Simulation summary

CuNaS in P6_3/mmc, gap: HSE06, wavelength: 589, thickness: 500
functional: DFT (r2SCAN)
theoretical Kane energy at the minimum direct band gap: 2.95 eV

TlAg3S2 in P-3m1
functional: hybrid DFT (HSE06)
formation energy from the elements: -0.18 eV per atom
experiment: TlAg3S2 (phase not stated): formation enthalpy = -0.2218 eV/atom (298 K, EMF)

Mn6LiGe6 in P6/mmm
functional: DFT (PBE)
crystal density: 6.95 g/cm^3
decomposition energy (negative if stable): -16 meV per atom
cohesion energy: 3.81 eV per atom
D(E_F): 0.53 per eV per atom

orthorhombic-I ZrO2
functional: hybrid DFT (HSE06)
theoretical band gap: 5.38 eV
experiment: ZrO2 (phase not stated): band gap = 5.8 eV (indirect)

monoclinic NbFeO4 in P2/c
functional: DFT (r2SCAN)
largest site-resolved magnetic moment: 3.88 μB
magnetisation μ_0M: 0.00 T
energy of the lowest non-ferromagnetic order relative to the ferromagnetic state: -28.6 meV per magnetic atom

YCuSe2 in C2/m
functional: hybrid DFT (HSE06)
formation energy from the elements: -1.46 eV per atom

NpF4 in C2/m
functional: DFT (r2SCAN)
mean atomic volume: 15.3 Å³/atom

BiAcLaI5 in C2/m
functional: r2SCAN+D4
mean atomic volume: 40.7 Å³/atom

CmTaO4 in P2/c
functional: DFT (r2SCAN)
formation energy from the elements: -3.42 eV per atom

ordered EuI1.25Br0.75 in Pm
functional: r2SCAN+rVV10
mean atomic volume: 33.1 Å³/atom

La2CrReN6 in Fm-3m, no spin
functional: DFT (r2SCAN)
bulk modulus B_0: 249 GPa

ScLu3Te6 in C2/m
functional: r2SCAN+rVV10
mean atomic volume: 32.0 Å³/atom